Within HSE06@PBE, ordered Mg0.5Zn0.5Se (Cm, #8) (-0.8% biaxial strain parallel to (100)) is found to have a calculated bandgap of 2.98 eV.
WMoSe4 (P-6m2) (+1.6% biaxial strain in the (0001) plane) was studied in PBE+D3(BJ), where its volume equals 20.3 Å³/atom.
Zr3Mg (Pm-3n, #223) was studied in SevenNet-0 (machine-learned potential), where its polycrystalline P-wave velocity equals 4.213 km/s, its S-wave velocity of the polycrystalline material equals 1.696 km/s and its θ_D^el equals 202.0 K.
Within GFN1-xTB (tight binding), Ga2AlPAs2 (I-4m2, #119) is found to have a compression modulus of 62 GPa.